## S–Cs pair (neutral atoms, isolated), lowest electronic state found, relative to the separate atoms
scalar-relativistic r2SCAN results
remark: not checked against measurements
pair potential V(r) at r = 2 Å: 1.207 eV
pair potential V(r) at r = 2.2 Å: -1.078 eV
pair potential V(r) at r = 2.4 Å: -2.215 eV

## Fe–Rh pair (neutral atoms, isolated), lowest electronic state found, relative to the separate atoms
scalar-relativistic Hartree-Fock results
remark: not checked against measurements
pair potential V(r) at r = 1.2 Å: 45.61 eV
pair potential V(r) at r = 1.3 Å: 30.89 eV
pair potential V(r) at r = 1.4 Å: 20.75 eV
pair potential V(r) at r = 1.5 Å: 14.20 eV
pair potential V(r) at r = 1.6 Å: 9.799 eV
pair potential V(r) at r = 1.8 Å: 4.499 eV

## C–Mn pair (neutral atoms, isolated), lowest electronic state found, relative to the separate atoms
scalar-relativistic r2SCAN results
remark: not checked against measurements
pair potential V(r) at r = 0.35 Å: 883.1 eV
pair potential V(r) at r = 0.4 Å: 633.5 eV
pair potential V(r) at r = 0.45 Å: 464.2 eV
pair potential V(r) at r = 0.5 Å: 340.9 eV
pair potential V(r) at r = 0.6 Å: 182.5 eV
pair potential V(r) at r = 0.7 Å: 98.50 eV

## Kr–Zr pair (neutral atoms, isolated), lowest electronic state found, relative to the separate atoms
scalar-relativistic r2SCAN results
remark: not checked against measurements; r2SCAN's free Zr atom has a configuration that isn't the lowest in CCSD(T)
pair potential V(r) at r = 1.6 Å: 20.74 eV
pair potential V(r) at r = 1.8 Å: 10.04 eV
pair potential V(r) at r = 2 Å: 4.767 eV
pair potential V(r) at r = 2.2 Å: 2.204 eV
pair potential V(r) at r = 2.4 Å: 0.927 eV
pair potential V(r) at r = 2.6 Å: 0.352 eV

## Ne–W pair (neutral atoms, isolated), lowest electronic state found, relative to the separate atoms
scalar-relativistic r2SCAN results
remark: not checked against measurements; lacks spin-orbit coupling, which matters here
pair potential V(r) at r = 1.4 Å: 13.91 eV
pair potential V(r) at r = 1.5 Å: 8.956 eV
pair potential V(r) at r = 1.6 Å: 5.887 eV
pair potential V(r) at r = 1.8 Å: 2.886 eV
pair potential V(r) at r = 2 Å: 1.578 eV
pair potential V(r) at r = 2.2 Å: 0.803 eV

## He–Ta pair (neutral atoms, isolated), lowest electronic state found, relative to the separate atoms
scalar-relativistic r2SCAN results
remark: not checked against measurements; lacks spin-orbit coupling, which matters here
pair potential V(r) at r = 2 Å: 0.427 eV
pair potential V(r) at r = 2.2 Å: 0.310 eV
pair potential V(r) at r = 2.4 Å: 0.229 eV
pair potential V(r) at r = 2.6 Å: 0.167 eV
pair potential V(r) at r = 2.8 Å: 0.119 eV
pair potential V(r) at r = 3 Å: 0.083 eV

## N–Tc pair (neutral atoms, isolated), lowest electronic state found, relative to the separate atoms
scalar-relativistic LDA results
remark: not checked against measurements
pair potential V(r) at r = 0.45 Å: 826.7 eV
pair potential V(r) at r = 0.5 Å: 612.3 eV
pair potential V(r) at r = 0.6 Å: 344.7 eV
pair potential V(r) at r = 0.7 Å: 191.0 eV
pair potential V(r) at r = 0.8 Å: 102.7 eV
pair potential V(r) at r = 0.9 Å: 53.72 eV

## H–Ta pair (neutral atoms, isolated), lowest electronic state found, relative to the separate atoms
scalar-relativistic LDA results
remark: not checked against measurements; lacks spin-orbit coupling, which matters here
pair potential V(r) at r = 0.45 Å: 173.3 eV
pair potential V(r) at r = 0.5 Å: 127.7 eV
pair potential V(r) at r = 0.6 Å: 71.34 eV
pair potential V(r) at r = 0.7 Å: 41.17 eV
pair potential V(r) at r = 0.8 Å: 24.09 eV
pair potential V(r) at r = 0.9 Å: 13.89 eV

## Ar–Au pair (neutral atoms, isolated), lowest electronic state found, relative to the separate atoms
scalar-relativistic LDA results
remark: not checked against measurements
pair potential V(r) at r = 1.3 Å: 39.90 eV
pair potential V(r) at r = 1.4 Å: 25.81 eV
pair potential V(r) at r = 1.5 Å: 16.55 eV
pair potential V(r) at r = 1.6 Å: 10.49 eV
pair potential V(r) at r = 1.8 Å: 4.037 eV
pair potential V(r) at r = 2 Å: 1.421 eV

## Mg–Mo pair (neutral atoms, isolated), lowest electronic state found, relative to the separate atoms
scalar-relativistic Hartree-Fock results
remark: not checked against measurements
pair potential V(r) at r = 0.5 Å: 1012.1 eV
pair potential V(r) at r = 0.6 Å: 560.9 eV
pair potential V(r) at r = 0.7 Å: 336.9 eV
pair potential V(r) at r = 0.8 Å: 219.2 eV
pair potential V(r) at r = 0.9 Å: 148.4 eV
pair potential V(r) at r = 1 Å: 101.6 eV

## C–Y pair (neutral atoms, isolated), lowest electronic state found, relative to the separate atoms
scalar-relativistic MP2 results
remark: not checked against measurements
pair potential V(r) at r = 0.4 Å: 968.6 eV
pair potential V(r) at r = 0.45 Å: 701.4 eV
pair potential V(r) at r = 0.5 Å: 520.9 eV
pair potential V(r) at r = 0.6 Å: 304.5 eV
pair potential V(r) at r = 0.7 Å: 183.6 eV
pair potential V(r) at r = 0.8 Å: 109.7 eV

## an isolated pair of neutral O and Ag atoms, lowest electronic state found, relative to the separate atoms
scalar-relativistic MP2 results
remark: not checked against measurements
pair potential V(r) at r = 0.2 Å: 7136.6 eV
pair potential V(r) at r = 0.25 Å: 4427.6 eV
pair potential V(r) at r = 0.3 Å: 2885.7 eV
pair potential V(r) at r = 0.35 Å: 1975.4 eV
pair potential V(r) at r = 0.4 Å: 1410.9 eV
pair potential V(r) at r = 0.45 Å: 1034.0 eV

## H–I pair (neutral atoms, isolated), lowest electronic state found, relative to the separate atoms
scalar-relativistic PBE0 results
remark: not checked against measurements
pair potential V(r) at r = 1.2 Å: 0.000 eV
pair potential V(r) at r = 1.3 Å: -1.770 eV

## an isolated pair of neutral H and Ar atoms, lowest electronic state found, relative to the separate atoms
scalar-relativistic PBE0 results
remark: not checked against measurements
pair potential V(r) at r = 2 Å: 0.389 eV
pair potential V(r) at r = 2.2 Å: 0.217 eV
pair potential V(r) at r = 2.4 Å: 0.118 eV
pair potential V(r) at r = 2.6 Å: 0.063 eV

## an isolated pair of neutral B and Pb atoms, lowest electronic state found, relative to the separate atoms
scalar-relativistic MP2 results
remark: not checked against measurements; lacks spin-orbit coupling, which matters here
pair potential V(r) at r = 1.4 Å: 8.555 eV
pair potential V(r) at r = 1.5 Å: 4.619 eV
pair potential V(r) at r = 1.6 Å: 2.015 eV
pair potential V(r) at r = 1.8 Å: -0.713 eV
pair potential V(r) at r = 2 Å: -2.019 eV

## Al–Sc pair (neutral atoms, isolated), lowest electronic state found, relative to the separate atoms
scalar-relativistic PBE0 results
remark: not checked against measurements
pair potential V(r) at r = 1 Å: 74.69 eV
pair potential V(r) at r = 1.1 Å: 49.22 eV
pair potential V(r) at r = 1.2 Å: 31.86 eV
pair potential V(r) at r = 1.3 Å: 20.87 eV
pair potential V(r) at r = 1.4 Å: 13.91 eV
pair potential V(r) at r = 1.5 Å: 9.429 eV

## Al–Fe pair (neutral atoms, isolated), lowest electronic state found, relative to the separate atoms
scalar-relativistic ωB97M-V results
remark: not checked against measurements
pair potential V(r) at r = 1.6 Å: 3.776 eV
pair potential V(r) at r = 1.8 Å: 1.197 eV
pair potential V(r) at r = 2 Å: -0.436 eV
pair potential V(r) at r = 2.2 Å: -1.068 eV

## F–Sb pair (neutral atoms, isolated), lowest electronic state found, relative to the separate atoms
scalar-relativistic LDA results
remark: not checked against measurements
pair potential V(r) at r = 1.1 Å: 41.04 eV
pair potential V(r) at r = 1.2 Å: 21.91 eV
pair potential V(r) at r = 1.3 Å: 10.20 eV
pair potential V(r) at r = 1.4 Å: 3.156 eV
pair potential V(r) at r = 1.5 Å: -0.994 eV
pair potential V(r) at r = 1.6 Å: -3.360 eV

## Ba–Lu pair (neutral atoms, isolated), lowest electronic state found, relative to the separate atoms
scalar-relativistic LDA results
remark: not checked against measurements
pair potential V(r) at r = 1.5 Å: 39.25 eV
pair potential V(r) at r = 1.6 Å: 26.77 eV
pair potential V(r) at r = 1.8 Å: 12.25 eV
pair potential V(r) at r = 2 Å: 5.440 eV
pair potential V(r) at r = 2.2 Å: 2.081 eV
pair potential V(r) at r = 2.4 Å: 0.393 eV

## As–Kr pair (neutral atoms, isolated), lowest electronic state found, relative to the separate atoms
scalar-relativistic ωB97M-V results
remark: not checked against measurements
pair potential V(r) at r = 0.3 Å: 7704.7 eV
pair potential V(r) at r = 0.35 Å: 5170.6 eV
pair potential V(r) at r = 0.4 Å: 3618.1 eV
pair potential V(r) at r = 0.45 Å: 2579.5 eV
pair potential V(r) at r = 0.5 Å: 1892.5 eV
pair potential V(r) at r = 0.6 Å: 1080.0 eV

## Zr–Pd pair (neutral atoms, isolated), lowest electronic state found, relative to the separate atoms
scalar-relativistic r2SCAN results
remark: not checked against measurements
pair potential V(r) at r = 0.7 Å: 903.6 eV
pair potential V(r) at r = 0.8 Å: 535.4 eV
pair potential V(r) at r = 0.9 Å: 315.9 eV

## Ti–Pt pair (neutral atoms, isolated), lowest electronic state found, relative to the separate atoms
scalar-relativistic LDA results
remark: not checked against measurements
pair potential V(r) at r = 0.7 Å: 690.1 eV
pair potential V(r) at r = 0.8 Å: 394.3 eV
pair potential V(r) at r = 0.9 Å: 231.1 eV

## Rb–Te pair (neutral atoms, isolated), lowest electronic state found, relative to the separate atoms
scalar-relativistic PBE0 results
remark: not checked against measurements
pair potential V(r) at r = 0.3 Å: 11235.4 eV
pair potential V(r) at r = 0.35 Å: 7698.6 eV
pair potential V(r) at r = 0.4 Å: 5332.3 eV
pair potential V(r) at r = 0.45 Å: 3784.4 eV
pair potential V(r) at r = 0.5 Å: 2781.1 eV
pair potential V(r) at r = 0.6 Å: 1614.7 eV

## Y–Tc pair (neutral atoms, isolated), lowest electronic state found, relative to the separate atoms
scalar-relativistic r2SCAN results
remark: not checked against measurements
pair potential V(r) at r = 0.7 Å: 820.9 eV
pair potential V(r) at r = 0.8 Å: 503.2 eV
pair potential V(r) at r = 0.9 Å: 305.6 eV

## an isolated pair of neutral Cl and Re atoms, lowest electronic state found, relative to the separate atoms
scalar-relativistic MP2 results
remark: not checked against measurements
pair potential V(r) at r = 0.4 Å: 3439.9 eV
pair potential V(r) at r = 0.45 Å: 2421.0 eV
pair potential V(r) at r = 0.5 Å: 1736.7 eV
pair potential V(r) at r = 0.6 Å: 956.2 eV
pair potential V(r) at r = 0.7 Å: 565.0 eV
pair potential V(r) at r = 0.8 Å: 342.8 eV

## S–Sb pair (neutral atoms, isolated), lowest electronic state found, relative to the separate atoms
scalar-relativistic Hartree-Fock results
remark: not checked against measurements
pair potential V(r) at r = 1.2 Å: 64.13 eV
pair potential V(r) at r = 1.3 Å: 43.24 eV
pair potential V(r) at r = 1.4 Å: 28.38 eV
pair potential V(r) at r = 1.5 Å: 17.91 eV
pair potential V(r) at r = 1.6 Å: 10.69 eV
pair potential V(r) at r = 1.8 Å: 2.727 eV

## Ga–Tl pair (neutral atoms, isolated), lowest electronic state found, relative to the separate atoms
scalar-relativistic ωB97M-V results
remark: not checked against measurements; lacks spin-orbit coupling, which matters here
pair potential V(r) at r = 1.1 Å: 133.7 eV
pair potential V(r) at r = 1.2 Å: 84.64 eV
pair potential V(r) at r = 1.3 Å: 54.07 eV
pair potential V(r) at r = 1.4 Å: 34.75 eV
pair potential V(r) at r = 1.5 Å: 22.35 eV
pair potential V(r) at r = 1.6 Å: 14.30 eV

## Cl–Ga pair (neutral atoms, isolated), lowest electronic state found, relative to the separate atoms
scalar-relativistic ωB97M-V results
remark: not checked against measurements
pair potential V(r) at r = 0.5 Å: 1030.1 eV
pair potential V(r) at r = 0.6 Å: 562.9 eV
pair potential V(r) at r = 0.7 Å: 316.7 eV
pair potential V(r) at r = 0.8 Å: 190.1 eV
pair potential V(r) at r = 0.9 Å: 120.2 eV
pair potential V(r) at r = 1 Å: 78.08 eV

## Fe–Sr pair (neutral atoms, isolated), lowest electronic state found, relative to the separate atoms
scalar-relativistic CCSD(T) results
remark: not checked against measurements; less sure, as one determinant describes the pair poorly
pair potential V(r) at r = 0.6 Å: 908.0 eV
pair potential V(r) at r = 0.7 Å: 530.8 eV
pair potential V(r) at r = 1.6 Å: 7.032 eV
pair potential V(r) at r = 1.8 Å: 3.496 eV
pair potential V(r) at r = 2 Å: 2.239 eV

## Ca–Ta pair (neutral atoms, isolated), lowest electronic state found, relative to the separate atoms
scalar-relativistic LDA results
remark: not checked against measurements; lacks spin-orbit coupling, which matters here
pair potential V(r) at r = 1.6 Å: 8.450 eV
pair potential V(r) at r = 1.8 Å: 2.391 eV
pair potential V(r) at r = 2 Å: 0.218 eV
pair potential V(r) at r = 2.2 Å: -0.876 eV
pair potential V(r) at r = 2.4 Å: -1.361 eV

## Rb–Cs pair (neutral atoms, isolated), lowest electronic state found, relative to the separate atoms
scalar-relativistic MP2 results
remark: not checked against measurements
pair potential V(r) at r = 1.5 Å: 53.86 eV
pair potential V(r) at r = 1.6 Å: 39.33 eV
pair potential V(r) at r = 1.8 Å: 21.38 eV
pair potential V(r) at r = 2 Å: 11.76 eV
pair potential V(r) at r = 2.2 Å: 6.471 eV
pair potential V(r) at r = 2.4 Å: 3.567 eV

## Be–Pd pair (neutral atoms, isolated), lowest electronic state found, relative to the separate atoms
scalar-relativistic r2SCAN results
remark: not checked against measurements
pair potential V(r) at r = 0.125 Å: 8472.5 eV
pair potential V(r) at r = 0.15 Å: 6139.2 eV
pair potential V(r) at r = 0.2 Å: 3622.0 eV
pair potential V(r) at r = 0.25 Å: 2336.7 eV
pair potential V(r) at r = 0.3 Å: 1553.6 eV
pair potential V(r) at r = 0.35 Å: 1058.3 eV